r2SCAN+rVV10 predicts that InSBr (indium sulfide bromide) (#156) has a D<sub>calc</sub> of 4.81 g/cm³, a formation energy with respect to competing phases of -3 meV/atom and a cohesive energy per atom of 3.28 eV/atom.
r2SCAN gives CCl<sub>2</sub>Sc<sub>2</sub> (#166) an average volume per atom of 19 Å^3/atom.
PBE0 predicts that Rb<sub>2</sub>SnF<sub>6</sub> (rubidium hexafluorostannate) (#225) has an average volume per atom of 20 Å^3/atom.
PBE gives La5Ge3As (P63/mcm) an average volume per atom of 30 Å^3/atom.
r2SCAN gives Gd3HgN (Pm-3m) an average volume per atom of 23 Å^3/atom.
PBE predicts that CrGeP<sub>2</sub> (#122) has a D<sub>calc</sub> of 3.83 g/cm³, a formation energy with respect to competing phases of 353 meV/atom, a cohesive energy per atom of 3.69 eV/atom and a density of states at the Fermi level of 0.26 per eV per atom.
HSE06 gives BaNiP<sub>2</sub> (#63) a theoretical direct band gap of 0.67 eV.
r2SCAN+U gives FrF (francium fluoride) (#221) a formation energy from the elements of -2.7 eV/atom.
r2SCAN predicts that Si<sub>2</sub>Zr<sub>3</sub> (#127) has an average volume per atom of 19 Å^3/atom.
PBEsol gives CaP<sub>2</sub>Ru<sub>2</sub> (#139) a formation energy from the elements of -1.0 eV/atom.
PBEsol gives L21 Au<sub>2</sub>InTi a magnetization M of 0.0 μB per atom.
r2SCAN+rVV10 predicts that AgMn<sub>2</sub>Te<sub>4</sub>Tl (#74) has a magnetization M of 1.0 μB per atom.
r2SCAN predicts that RuReCl6 (P-31m) has a largest atom-resolved magnetic moment of 1.61 μB and a net magnetization of 0.00 T.
PBEsol gives HfGeO<sub>4</sub> (hafnium germanate) (#88) a full-QHA α<sub>V</sub>/3 at 300 K (PBEsol) of 5.0 ppm/K and a fraction of the positive thermal expansion canceled by negative-Grüneisen modes at 300 K (PBEsol) of 0.0 %.
PBE predicts that FeCN2 (R-3m) has a formation energy from the elements of 0.2 eV/atom.
PBE0 gives SrTiF<sub>6</sub> (strontium hexafluorotitanate) (#225) an average volume per atom of 20 Å^3/atom.